compound & space group & functional & electron effective mass [m₀] \\
\hline
trigonal AlPSnS & P3m1 & r2SCAN+rVV10 & 0.49 \\
triclinic Sn$_2$SiGeSe$_8$ & P$\bar{1}$ & HSE06+D3(BJ) & 0.33 \\